Compound, System, Theory, Remark, Result
F_O in amorphous In-Ga-Zn-O (In:Ga:Zn = 2:3:1), "q = +1, In–F–In bridging fluoride, bond lengths 2.11 and 2.24 Å", r²SCAN, a learned potential made the glass, "highest harmonic wavenumber of the defect's atoms, with the host held 404 cm-1; Bader charge of that F -0.78 e"
low-density amorphous InGaZnO4 (5.24 g/cm³) with one O atom replaced by N, "charge -1, as a nitride ion, with N bonded to Ga at 1.85 Å, Ga at 1.93 Å, Zn at 1.99 Å, Zn at 2.12 Å", r²SCAN, a learned potential made the glass, "highest harmonic wavenumber of the defect's atoms, with the host held 724 cm-1; Bader charge of that N -1.58 e"
N on O's site in amorphous In-Zn oxide (In:Zn = 2:1), "charge -1, as a nitride ion, with N bonded to Zn at 2.04 Å, Zn at 2.13 Å, In at 2.18 Å, In at 2.28 Å, In at 2.45 Å", r²SCAN, a learned potential made the glass; in a larger cell the conduction band may take its electrons, "highest harmonic wavenumber of the defect's atoms, with the host held 508 cm-1; Bader charge of that N -1.53 e"
"Cl-doped amorphous In-Zn-O (one Cl_O, In:Zn = 1:1)", "charge +1, as a chloride ion, with Cl bonded to In at 2.50 Å, In at 2.58 Å, In at 2.86 Å, In at 2.92 Å", r²SCAN, a learned potential made the glass, "highest harmonic wavenumber of the defect's atoms, with the host held 282 cm-1; Bader charge of that Cl -0.63 e"
one added water molecule (whole or as two hydroxyls) in amorphous Ga-Zn oxide (Ga:Zn = 1:1), "charge 0, as two hydroxyls, with O bonded to Zn at 1.96 Å, Zn at 2.02 Å, Zn at 2.14 Å, and O bonded to Zn at 1.95 Å, Zn at 1.99 Å, Zn at 2.35 Å", r²SCAN, a learned potential made the glass, "highest harmonic wavenumber of the defect's atoms, with the host held 3621 cm-1; mean Bader charge of that O -1.25 e"
"F-doped amorphous In-Zn-O (one F_O, In:Zn = 1:2)", "charge state +1, F⁻ ion bound to Zn (2.08 Å), In (2.22 Å) and In (2.46 Å)", r²SCAN, a learned potential made the glass, "highest harmonic wavenumber of the defect's atoms, with the host held 348 cm-1; Bader charge of that F -0.81 e"
F_O in amorphous In-Ga-Zn-O (In:Ga:Zn = 3:1:2), "charge -1, as a fluoride ion, with two electrons trapped near it, with F bonded to Ga at 1.93 Å, In at 2.28 Å, In at 2.31 Å", r²SCAN, a learned potential made the glass; in a larger cell the conduction band may take its electrons, "highest harmonic wavenumber of the defect's atoms, with the host held 415 cm-1; Bader charge of that F -0.81 e"
O at an interstitial site in amorphous In-Ga-Zn oxide (In:Ga:Zn = 1:3:2 at. ratio), "charge -2, as an oxide ion, with O bonded to Ga at 1.97 Å, Ga at 2.12 Å, In at 2.13 Å, In at 2.22 Å", r²SCAN, a learned potential made the glass, "highest harmonic wavenumber of the defect's atoms, with the host held 520 cm-1; Bader charge of that O -1.31 e"